First-principles data

* ZnO0.923S0.077 [F-43m], random alloy: HSE theoretical E_gap 2.00 eV
* BaMo0.5Zr0.5(PO4)2 [P-1], random alloy: HSE theoretical E_gap 2.06 eV
* Ge0.143Zn0.857Te [F-43m], randomly mixed alloy: HSE theoretical E_gap 1.79 eV
* orthorhombic ZnGeN2 [Pna21]: r²SCAN theoretical E_gap 2.30 eV [experiment: band gap 3.3 eV (orthorhombic, direct)]
* InSb0.622P0.378 [F-43m], randomly mixed alloy: HSE theoretical E_gap 0.50 eV
* Al0.511In0.489As [F-43m], randomly mixed alloy: HSE theoretical E_gap 1.60 eV
* CaMn(CO3)2 [R-3]: r²SCAN+U theoretical E_gap 4.46 eV
* Sb2S2.688Se0.312 [Pnma], random alloy: HSE theoretical E_gap 1.77 eV